compound & symmetry & theory & G [GPa] & modulus of elasticity [GPa] \\
\hline
Sr$_{4}$Ca$_{6}$(O$_{2}$)(PO$_{4}$)$_{6}$ & P$\bar{1}$, #2 & r²SCAN & 42 & 109 \\